When In3SbS6 (P21/m) is calculated with r2SCAN+rVV10, the volume per atom is 23 Å³ per atom. When the (411) facet of Cu$_{17}$P$_9$Si (I-4m2) is calculated with DFT (r2SCAN), the specific surface energy is 0.9 J/m².